DFT results

Compound  Symmetry  System  Theory  Remark  ¹⁷⁷Hf isotropic hyperfine parameter a$_{iso}$ [MHz]  b(¹⁷⁷Hf) in A∥ = a + 2b [MHz]
ordered Hf$_{0.5}$Zr$_{0.5}$O$_{2}$  Pc  O monovacancy complexed with a H interstitial, polar orthorhombic phase, Hf and Zr in alternate (001) planes, charge -2, spin 1/2, on the O site with 1 Hf and 2 Zr at a mean 2.11 Å, about C1 symmetry, nucleus: Hf with 7 O at 2.02 to 2.28 Å, 3.39 Å from the atom with the most spin  PBEsol on HSE06 geometries  hardly checked against measurements for such a metal; the isotropic part lacks core polarization  -4.34  -0.41
monoclinic hafnium oxide  P2$_{1}$/c  Ru interstitial, charge +3, spin 1/2, about Ci symmetry, nucleus: Hf with 7 O at 2.03 to 2.28 Å and 1 Ru at 2.58 Å, 2.58 Å from the atom with the most spin, mean of 2 alike  DD-PBE0 on HSE06 geometries  hardly checked against measurements for such a metal; the isotropic part lacks core polarization  -3.46  0.20